{"formula": "CuRh2Mo", "sg": "No. 139", "case": "(100) surface plane, 7.7 Å film", "xc": "PBEsol", "surface energy [J/m2]": 2.8}